## dhcp Al (space group P63/mmc), (0001) surface, 6.9 Å film
EAM (force field) results
surface energy: 0.85 J m⁻²
expt.: Al (Fm-3m): mean surface energy 1.08 J/m² (at the melting point)